Calculated properties

Within LDA, wurtzite-type AlN with boron substituted on 8.33% of the cation sites (0 GPa, one Al₄₄B₄N₄₈ quasirandom supercell, spatially uniform +P to −P switching through P6_3/mmc) (remark: not checked against measurements) is found to have a barrier height for polarization switching of 245.9 meV per formula unit and a ΔE(reversed − initial), same dopant site occupancy of 0.0 meV per formula unit.
wurtzite-type AlN with scandium substituted on 16.7% of the cation sites (0 GPa, one Al₄₀Sc₈N₄₈ quasirandom supercell, lowest of the unconstrained ferroelectric switching paths found, 48 formula units) was studied in LDA (remark: not checked against measurements), where its barrier height for polarization switching equals 76.4 meV per formula unit.
Within r2SCAN, B4-type GaN with 33.3% of its cation sites occupied by Sc, columnar dopant ordering along the c axis (stress-free conditions, Ga₃₂Sc₁₆N₄₈ computational cell, 48 formula units reversing polarization by the lowest-barrier unconstrained path located) (remark: not checked against measurements) is found to have a barrier height for polarization switching of 86.9 meV per formula unit.
polar orthorhombic Hf₀.₅Zr₀.₅O₂ (space group Pca2_1) with 3.12% of the cations replaced by Lu and 3.12% by Ta (zero stress, single Hf₁₅Zr₁₅LuTaO₆₄ SQS, homogeneous polarization switching via the tetragonal phase) was studied in HSE06 on r2SCAN+rVV10 geometries (remark: not checked against measurements), where its barrier height for polarization switching equals 56.3 meV per formula unit.
wurtzite-type GaN with gadolinium substituted on 8.33% of the cation sites ((0001) film, -1% biaxial strain, one Ga₄₄Gd₄N₄₈ SQS, lowest-barrier unconstrained switching path found, 48 f.u.) was studied in HSE06 on r2SCAN+rVV10 geometries (remark: not checked against measurements), where its barrier height for polarization switching equals 93.1 meV per formula unit.
Within LDA, wurtzite GaN with Ca on 4.17% of the cation sites and Hf on 4.17% of the cation sites (stress-free, one quasi-random Ga44Ca2Hf2N48 cell, uniform polarization reversal through the layered hexagonal structure) (remark: not checked against measurements) is found to have a barrier height for polarization switching of 403.5 meV per formula unit, a ΔE(reversed − initial), same dopant site occupancy of 3.6 meV per formula unit and a spontaneous polarization Ps (half the switched charge along c) of 131.8 μC/cm2.
wurtzite-type AlN with lutetium substituted on 8.33% of the cation sites (film orientation (0001), biaxial strain +1%, one Al₄₄Lu₄N₄₈ SQS, switching path: uniform, via layered hexagonal) was studied in r2SCAN+rVV10 (remark: not checked against measurements), where its barrier height for polarization switching equals 328.3 meV per formula unit, its ΔE(reversed − initial), same dopant site occupancy equals 0.3 meV per formula unit and its spontaneous polarization Ps (half the switched charge along c) equals 123.1 μC/cm2.
wurtzite-type AlN with indium substituted on 16.7% of the cation sites ((0001) film, +1% biaxial strain, one Al₄₀In₈N₄₈ SQS, lowest-barrier unconstrained switching path found, 48 f.u.) was studied in r2SCAN (remark: not checked against measurements), where its barrier height for polarization switching equals 88.8 meV per formula unit.